Computed values

Task: estimate the PBEsol result for trigonal CuAg2In2 in P-3m1.
Answer: mean atomic volume 19.1 Å³ per atom